{"compound": "orthorhombic Ir2Si", "space_group": "Pnma, no. 62", "system": "(100)-oriented surface, 13.1 Å film", "method": "r2SCAN+SOC", "work function [eV]": 4.96}
{"compound": "Cu2Ga2SeTe3", "space_group": "C2", "method": "DFT-r2SCAN", "theoretical largest Eg near the Fermi energy [eV]": 0.645, "theoretical E_gap (HOMO-LUMO) [eV]": 0.645}